Formula  Symmetry  System  Method  Remark  Work function φ [eV]
orthorhombic Ir3 Mg2 Zr1  Cmmm, no. 65  (0 1 0)-oriented surface, 13.4 Å film  optB88-vdW  -  4.8
monoclinic Ba1 Cu1 Ir1  C2/m, no. 12  (1 0 0)-oriented surface, 10.6 Å film  MS1  -  2.4
monoclinic Sb1 Se4 Ti1  C2/m, no. 12  freestanding sheet, 2 layers  r2SCAN-L  -  5.6
monoclinic In3 Mg2 Pd2  C2/m, no. 12  (1 0 0)-oriented surface, 4.6 Å film  r2SCAN+SOC  -  3.9
monoclinic Nb1 Pd1  C2/m, no. 12  (1 0 0)-oriented surface, 13.6 Å film  MS1  -  4.3
RuIr4  I4/m  (110) surface, 17.1 Å film  HSE12  -  5.0
rhombohedral Ba2 Ni2 Rh1  R3̄m, no. 166  (112̄0)-oriented surface, 8.5 Å film  v2-sregTM  -  2.5
YAgSn  P63mc  (10-10) surface, 12.1 Å film  r²SCAN  -  4.5
TiTa5W6  Immm  (001) surface, 20.3 Å film  HISS  -  5.1
tetragonal Al2 Fe1 Sc1  P4/mmm, no. 123  (1 1 0)-oriented surface, 6.2 Å film  r2SCAN+rVV10  -  3.9
hexagonal Co1 Ga1 Y1  P6̄2m, no. 189  (101̄0)-oriented surface, 17.9 Å film  GGA-PBEsol  -  3.1
hexagonal Al1 Ni3 U2  P6₃/mmc, no. 194  (101̄0)-oriented surface, 8.9 Å film  r²SCAN  doubtful  3.2
Bi4 S2 Sb2 Te7  -  point defect Cd(Bi) (site 2 of 4) in a sheet, 25% Cd  r²SCAN  doubtful  5.7
orthorhombic Ag3 Ca1 Sr1  Cmcm, no. 63  (0 0 1)-oriented surface, 9.3 Å film  r²SCAN  -  3.2
tetragonal Hf1 Ir2 Sc1  P4/mmm, no. 123  (1 1 0)-oriented surface, 11.0 Å film  r²SCAN  -  4.3
rhombohedral Ir2 Ru1 Y4  R3̄m, no. 166  (101̄1)-oriented surface, 8.1 Å film  GGA-PBEsol  -  2.8
CsCl-type CaPd  -  (1 1 0)-oriented surface, 7.4 Å film  r²SCAN  -  3.2
In1 Pd1 Ti1  -  (101̄0) thin film, about 8 Å thick  optB88-vdW  -  5.0
Ti8Zn  I4/mmm  (001) surface, 5.9 Å film  BEEF-vdW  -  4.0
VSn2  P6422  (0001) surface, 12.1 Å film  LDA  doubtful  4.4
tetragonal Al5 Pt4 Rh1  P4/m, no. 83  (1 1 0)-oriented surface, 19.1 Å film  r2SCAN+SOC  -  4.5
hexagonal Au3 Cu2 Zn3  P6̄2m, no. 189  (101̄0)-oriented surface, 6.0 Å film  r2SCAN+SOC  -  4.5
Bi2 La3 Se1  -  (101̄0) thin film, about 12 Å thick (on the ordered crystal's own axes), with As for the outermost Bi  optPBE-vdW  -  3.3
Au1 In1 Mg1  -  (110) thin film, about 9 Å thick  GGA-PBEsol  -  4.2